Formula	Space group	Case	Method	Remark	net spin moment [Bohr magnetons per atom]
ScNi6Zn	P-6m2, No. 187	-	rev-vdW-DF2	-	0.17
Cr3MnSe8	R-3m, No. 166	-3% (0001) biaxial strain	r2SCAN+rVV10	-	0.81
TiCo	Pm-3m, No. 221	uniaxial strain ∥ [111]: -1.2%	HSE06	doubtful	0.45
Mn2FeGaN	P4/mmm, No. 123	-	rMS-RPBEl	-	1.62
Fe6Cu3PdNi2	P4/mmm	-1.5% biaxial strain in the (001) plane	HISS	-	1.68
Co12Cu3Pd	P-6m2, No. 187	-	PBEsol	-	1.17
LaOsSbO6	P312	-	vdW-DF-cx	-	0.22
cubic Laves phase UAl2	-	-	AM05	-	0.69
MnAu2Ga	Fm-3m, No. 225	-	r²SCAN	-	1.06
FePtF6	R-3, No. 148	-	LDA	-	0.50
Mg2MnCl6	C2/m, No. 12	magnetic moments reversed on every other (001) plane	rev-vdW-DF2	-	0.00
MnNiZn6	I4/mmm, No. 139	at 12 gigapascals	r2SCAN+rVV10	-	0.00
Pt3Au3NiSn	Amm2, No. 38	lattice fixed to that of Pd3Pt3NiSn	r²SCAN	-	0.09
Pt5Co2Sn	I4/mmm, No. 139	lattice fixed to that of Ni5Co2Sn	r²SCAN	-	0.54
Fe2NiPtGe8	Immm	on the lattice of Fe2CoNiGe8	HSE06	-	0.18
Hf5CrCo4	P4/mmm	-	PBEsol	-	0.25
Mn4Pd8MgInBi2	C2/m, No. 12	-	r²SCAN	-	1.14
ScIrCo2	P4/mmm, No. 123	lattice fixed to that of ScIrRh2	PBEsol	-	0.74
pyrochlore Y2V2O7	-	at 6 gigapascals	optPBE-vdW	-	0.18
Co4Au5	I4/mmm, No. 139	magnetic moments reversed on every other (001) plane	SCAN+rVV10	-	0.00
Fe2Ni3Ge	P-3m1, No. 164	-	LDA	doubtful: the cells may differ in a second way, such as a distortion that only some of them made, so their differences needn't come from the stated change	0.86
Co3Rh2PtNi2	Cm, No. 8	-	HSEsol	-	1.26
FePt3Ni3	R3m	-	PBEsol	-	0.79
MgCrF5	C2/c, No. 15	lattice fixed to that of MnCrF5	vdW-DF-C09	-	0.43